Simulation summary

compound	space group	case	theory	surface energy [J/m²]
Sc6SeS5	C2/m, no. 12	(10-1)-oriented surface	r²SCAN	0.61
Ti3Pt2Zn	Pmma, no. 51	(201)-oriented surface	r²SCAN	2.13
Ba3BiBO3	P6_3/mmc, no. 194	(11-24)-oriented surface	r2SCAN+rVV10	0.77
Hf6Sn2O	P4/mnc	(201) surface	r²SCAN	1.52
MgHf4N5	C2/m	(101) surface	r²SCAN	1.60
lacunar spinel GaNb4S8	-	(100)-oriented surface	r²SCAN	0.40
Au2Cd3In	Pmc21	(102) surface	r²SCAN	0.57
GeSiO4	P3_121, no. 152	(01-12)-oriented surface	r²SCAN	1.02